RPBE on r2SCAN geometries predicts that Pd dissolved in Al₃Ni₂ in P3̄m1, No. 164 (chemical potentials bounded by the elemental phases or spontaneous vacancy formation, competing compounds not considered) (remark: the same calculation in r2SCAN missed its lab check; this route is in doubt) has an activation energy for Ni-vacancy-mediated diffusion at equilibrium under Ni-rich conditions, referenced to the most stable site of 4.19 eV, a Ni-rich equilibrium activation enthalpy of diffusion via V_Al, with its most stable site as the zero of energy of 2.57 eV, an Al-rich equilibrium activation enthalpy of diffusion via V_Ni, with its most stable site as the zero of energy of 2.69 eV and an activation energy for Al-vacancy-mediated diffusion at equilibrium under Al-rich conditions, referenced to the most stable site of 6.03 eV.